Calculations on an O atom (bonded to 3 In and 1 Zn at 1.95 to 2.29 Å) in non-crystalline In–Ga–Zn oxide with [In]:[Ga]:[Zn] = 3:1:2 (undefected host, quenched structure no. 7) with HSE06 on r2SCAN geometries (remark: such values missed their lab check; a learned potential made the glass) yield a quadrupole coupling C_Q of ¹⁷O of -2.14 MHz.

Calculations on an O atom (bonded to 2 In and 2 Zn at 1.96 to 2.41 Å) in amorphous InGaZnO4 (cooled at 3 K/ps) (defect-free, quenched sample 2) with HSE06 on r2SCAN geometries (remark: such values missed their lab check; a learned potential made the glass) yield a quadrupole coupling C_Q of ¹⁷O of 2.58 MHz.